DFT results

Formula; Space group; Case; Functional; Density of states within about 0.4 eV of the Fermi energy [states/eV per atom]
SrZn₂AlSi; No. 107; neutral Sr vacancy defect, supercell size: 25 atoms; r²SCAN; 0.277
Y₅SbSe₄; No. 12; -; r²SCAN; 0.473